First-principles data

Compound	Symmetry	System	Theory	Remark	Result
iridium oxide (IrO2)	P42/mnm	platinum dopant on an oxygen site, element-rich limits at μ_i = μ_i(pure element) or where a vacancy formation energy reaches zero, other compounds neglected	optB86b-vdW on r2SCAN geometries	not checked against measurements	heat of solution of bulk platinum at the Ir-rich limit 5.33 eV; heat of solution of bulk platinum at the O-rich limit 6.74 eV
an extra Ir atom in amorphous GeSe	-	charge +2, Fermi level at mid-gap, mean over cells' lowest sites	r2SCAN+rVV10 on r2SCAN geometries	not checked against measurements; a learned potential made the glass; charge or spin leaves the guest in some cells	dissolution energy relative to bulk Ir -0.19 eV; E_sol vs. isolated Ir atom -7.77 eV
Ir atom inserted into amorphous HfAl2O5	-	in charge state +1, E_F = (E_VBM + E_CBM)/2, averaged over the most favourable site per cell	DD-PBE0 on r2SCAN geometries	not checked against measurements; a learned potential made the glass; the glass settled further in some cells	E_sol vs. isolated Ir atom -4.20 eV
diniobium nitride (Nb2N)	P-31m	iridium interstitial defect	optB86b-vdW on r2SCAN geometries	not checked against measurements; a lower, disordered structure isn't counted	dissolution energy of Ir, referenced to bulk Ir 5.81 eV
Hf	P63/mmc	C trapped at a vacancy, C next to 6 Hf, including the vacancy's formation, C taken from diamond	PBEsol on rescaled r2SCAN geometries	not checked against measurements; a site further from the vacancy may bind it more	heat of solution without zero-point correction 0.62 eV
Rh atom inserted into amorphous ZrSiO4	-	in charge state +1, E_F = (E_VBM + E_CBM)/2, averaged over the most favourable site per cell	r²SCAN	not checked against measurements; a learned potential made the glass	dissolution energy relative to bulk Rh 1.77 eV; E_sol vs. isolated Rh atom -3.63 eV
vanadium aluminum carbide (V2AlC)	P63/mmc	iridium dopant on a vanadium site	PBEsol on r2SCAN geometries	not checked against measurements	Ir impurity formation energy, referenced to bulk Ir and bulk V 1.46 eV
divanadium nitride (V2N)	P-31m	palladium dopant on a vanadium site, element-rich limits at μ_i = μ_i(pure element) or where a vacancy formation energy reaches zero, other compounds neglected	RPBE on r2SCAN geometries	not checked against measurements	heat of solution of bulk palladium at the V-rich limit 2.81 eV; heat of solution of bulk palladium at the N-rich limit 1.53 eV